r2SCAN on r2SCAN+rVV10 geometries predicts that a free-standing (100) film of 6 cation layers cut from cubic (Fm-3m) HfO2 (with 2 H2O taken up on each face per 25 Å² cell) (remark: not checked against measurements; the film left that phase as it relaxed, and what it became depends on the search) has a surface excess energy per unit area relative to the parent crystal and gaseous H2O at 0 K, averaged over both sides of -0.646 J/m² and a ΔE vs. bulk m-phase (P21/c) and free H2O at 0 K of 62.5 meV per cation.

HSE06 on r2SCAN+rVV10 geometries predicts that a c-ZrO2 (100) slab in vacuum (Fm-3m, 6 cation layers) (with 1 H2O taken up on each face per 26 Å² cell) (remark: not checked against measurements; the film left that phase as it relaxed, and what it became depends on the search) has a surface excess energy per unit area relative to the parent crystal and gaseous H2O at 0 K, averaged over both sides of 0.025 J/m² and a ΔE vs. bulk m-phase (P21/c) and free H2O at 0 K of 176.7 meV per cation.